According to PBE, LiNiAsO4 (space group I-4, No. 82) has a volume of 13.2 Å³ per atom. According to optB88-vdW, ordered W0.5Mo0.5Se2 (space group P-6m2, No. 187) has a volume of 21.5 Å³ per atom.